First-principles data

[DD-r²SCAN] cubic Y2O3 (Ia-3), Ca on Y's site, on the Y site with 6 O neighbours at a mean 2.28 Å, net spin 1 μB at charge 0 and 0 μB at charge -1 (remark: the same atoms are lower as another defect): ΔQ (0/-1) = 2.85 amu^½ Å, maximum atomic displacement between charge states 0 and -1 = 0.16 angstrom
[HSE06] monoclinic HfO2 (P2_1/c), Ti-Ca pair (Ti_Hf–Ca_Hf), lowest-energy structure taken separately for each charge (remark: not checked against measurements): ΔEf (q = -2, EF = E_VBM) at a hydrostatic volume change ΔV/V0 = -1.5% = 115 meV, ΔEf (q = -2, EF = E_VBM) at a hydrostatic volume change ΔV/V0 = +1.5% = -98 meV, E_form(ε_biax = -2%) − E_form(ε_biax = 0), (001) plane, q = -2, EF = EV = 211 meV, E_form(ε_biax = +2%) − E_form(ε_biax = 0), (001) plane, q = -2, EF = EV = -184 meV, strain-induced shift in formation energy for charge state q = -2 with EF at the valence band maximum, uniaxial stress along [100], ε = -1% = 104 meV, strain-induced shift in formation energy for charge state q = -2 with EF at the valence band maximum, uniaxial stress along [100], ε = +1% = -105 meV
[r²SCAN] MoN (Pnma), F interstitial migration, highest saddle point for 3D diffusion, F coordinated by 3 N and 4 Mo, host N displaced from lattice sites: nearest F–N separation = 1.91 angstrom, nearest F–Mo separation = 1.98 angstrom, F–vacancy distance (vacancy on the nearest ideal N site) = 1.05 angstrom, F jump distance = 3.27 angstrom
[optB88-vdW on rev-vdW-DF2 geometries] hydroxylated rutile SnO2(110), with 4.7 terminal OH and 4.7 bridging OH per nm², ordered monolayer of the aminosilane C14H16F17NSi (O-H* + R-SiMe2(NMe2) → O-SiMe2R* + HNMe2, R = 1H,1H,2H,2H-perfluorodecyl), 2.33 molecules per nm², 1 per cell (remark: not checked against measurements; sensitive to the slab's thickness): energy change per molecule on reaction of the gas with the uncoated surface (negative if energy is released) = -1.82 eV
[DD-r²SCAN] alpha-Al2O3, vacancy-N pair (V_O–N_O), net magnetization 1 μB (q = +2), 0 μB (q = +1), metastable geometry for q = +1: E(2+/+) - E_VBM = 3.19 eV, E_CBM - E(2+/+) = 6.96 eV
[RPBE//rev-vdW-DF2] atomic F adsorbed on Si-terminated MnP-type RhSi(011) (axes b < a < c) precovered with 10.1 F per nm², slab cell with a surface area of 1.58 nm² (remark: the same calculation in rev-vdW-DF2 missed its lab check on clean surfaces; the surface itself rearranges; the layer has a lower arrangement that the search missed; may include a further rebuilding of the surface): energy of adsorption (negative = exothermic) = -4.60 eV
[DD-r²SCAN] hexagonal La2O3 (P-3m1), Fe on La's site, net spin 5 μB at charge +4 and 4 μB at charge +3 (remark: the same atoms are lower as another defect; may be a broken-symmetry spin state): ΔQ (+4/+3) = 2.87 amu^½ Å, maximum atomic displacement between charge states +4 and +3 = 0.37 angstrom
[r²SCAN] 4H-SiC (P63mc), Al on Si's site next to interstitial O, 4H polytype, charge +1, Cs symmetry, local vibrational mode: the highest of 4, mainly a stretch of C-O: ω_harm = 1261 cm-1, harmonic wavenumber after ¹⁶O → ¹⁸O isotopic substitution of the defect's oxygen = 1232 cm-1, ω_harm (one ¹²C → ¹³C, 1.33 Å from defect O) = 1233 cm-1